Simulation summary

Q: What does r2SCAN meta-GGA give for Tb3TlC (space group #221)?
A: The density is 9.62 g/cm³, the energy above competing phases is -136 meV/atom and the states at Fermi level is 0.07 per eV per atom.

Task: estimate the r2SCAN meta-GGA result for BaBr2·2H2O (space group #15).
Answer: density 3.83 g/cm³, energy above competing phases -7 meV/atom and cohesive energy 3.76 eV/atom
Experimentally, it has a density of 3.85 g/cm³ (monoclinic).

Task: estimate the DFT (PBE) result for Ba2CaLaSi2 (space group #115).
Answer: density 4.07 g/cm³, energy above competing phases 76 meV/atom, cohesive energy 3.57 eV/atom and states at Fermi level 0.91 per eV per atom

Q: What does r2SCAN meta-GGA give for BiPO4 (space group #88)?
A: The density is 7.16 g/cm³, the energy above competing phases is 47 meV/atom and the cohesive energy is 4.88 eV/atom.
Experiment gives BiPO4 (P21/m) a density of 6.323 g/cm³.

Task: estimate the DFT (PBE) result for Ca2Ir (space group I4/mcm).
Answer: density 5.92 g/cm³, cohesive energy 4.01 eV/atom and states at Fermi level 0.58 per eV per atom

Q: What does r2SCAN meta-GGA give for ilmenite-type NaNbO3 (space group R-3)?
A: The density is 4.25 g/cm³, the energy above competing phases is -49 meV/atom and the cohesive energy is 5.95 eV/atom.
In the lab, NaNbO3 (natroniobite) shows a density of 4.4 g/cm³ (natural mineral, specific gravity).

Q: What does r2SCAN meta-GGA give for Li2CdCl4 (space group #65)?
A: The density is 3.06 g/cm³, the energy above competing phases is 15 meV/atom and the cohesive energy is 3.10 eV/atom.

Q: What does DFT (PBE) give for EuGe2-type BaSi2?
A: The density is 4.19 g/cm³, the energy above competing phases is 10 meV/atom, the cohesive energy is 4.04 eV/atom and the states at Fermi level is 0.31 per eV per atom.
As measured, BaSi2 (P-3m1) has a density of 4.26 g/cm³ (high-pressure form, EuGe2 type).

Task: estimate the DFT (PBE) result for ScNi4Ga2 (space group #136).
Answer: density 7.28 g/cm³, energy above competing phases 56 meV/atom, cohesive energy 4.48 eV/atom and states at Fermi level 0.66 per eV per atom

Task: estimate the r2SCAN meta-GGA result for Ba2Ge (space group Pnma).
Answer: density 4.92 g/cm³, energy above competing phases -67 meV/atom and cohesive energy 3.29 eV/atom

Q: What does r2SCAN meta-GGA give for ordered Ba0.5Sr0.5FeO3 (space group #123)?
A: The density is 6.13 g/cm³, the energy above competing phases is 36 meV/atom, the cohesive energy is 5.26 eV/atom and the states at Fermi level is 0.13 per eV per atom.

Q: What does r2SCAN meta-GGA give for Ba4Zn2SiSb3 (space group #8)?
A: The density is 5.09 g/cm³, the energy above competing phases is 92 meV/atom, the cohesive energy is 3.20 eV/atom and the states at Fermi level is 0.51 per eV per atom.

Q: What does r2SCAN meta-GGA give for SrIr2Ge2 (space group I4/mmm)?
A: The density is 10.77 g/cm³, the energy above competing phases is -108 meV/atom, the cohesive energy is 5.48 eV/atom and the states at Fermi level is 0.23 per eV per atom.

Task: estimate the r2SCAN meta-GGA result for L21 Ru2TaGa.
Answer: density 12.93 g/cm³, cohesive energy 6.50 eV/atom and states at Fermi level 0.02 per eV per atom

Q: What does r2SCAN meta-GGA give for Rb2MoO4 (space group #62)?
A: The density is 3.84 g/cm³, the energy above competing phases is 7 meV/atom and the cohesive energy is 4.91 eV/atom.
Experiment gives it a density of 3.831 g/cm³ (II, orthorhombic, Pmcn setting, X-ray powder diffraction).

Task: estimate the r2SCAN meta-GGA result for Ir3Si (space group I4/mcm).
Answer: density 18.31 g/cm³, energy above competing phases 29 meV/atom, cohesive energy 6.91 eV/atom and states at Fermi level 0.58 per eV per atom
In the lab, it shows a density of 18.511 g/cm³ (X-ray).

Task: estimate the r2SCAN meta-GGA result for ErNi2Ge2 (space group #139).
Answer: density 9.13 g/cm³, energy above competing phases -51 meV/atom and states at Fermi level 0.60 per eV per atom

Task: estimate the r2SCAN+U result for NaVTeO6 (space group P3).
Answer: density 4.34 g/cm³ and energy above competing phases 34 meV/atom

Q: What does r2SCAN meta-GGA give for YRhSn2 (space group #63)?
A: The density is 8.20 g/cm³, the energy above competing phases is 5 meV/atom, the cohesive energy is 4.79 eV/atom and the states at Fermi level is 0.38 per eV per atom.

Q: What does r2SCAN meta-GGA give for Ca3Y2O6 (space group #5)?
A: The density is 3.99 g/cm³ and the cohesive energy is 6.28 eV/atom.

Q: What does r2SCAN meta-GGA give for Na2HfO3 (space group C2/m)?
A: The density is 6.17 g/cm³, the energy above competing phases is -100 meV/atom and the cohesive energy is 5.69 eV/atom.

Q: What does r2SCAN meta-GGA give for Th3WN6 (space group #166)?
A: The density is 10.49 g/cm³, the energy above competing phases is 662 meV/atom, the cohesive energy is 6.45 eV/atom and the states at Fermi level is 0.45 per eV per atom.

Task: estimate the r2SCAN+rVV10 result for K3Cu3SeS2 (space group Cmcm).
Answer: density 3.80 g/cm³, energy above competing phases 20 meV/atom and cohesive energy 3.50 eV/atom

Q: What does r2SCAN+rVV10 give for Tl2TaOF5 (space group #8)?
A: The density is 7.91 g/cm³ and the cohesive energy is 5.07 eV/atom.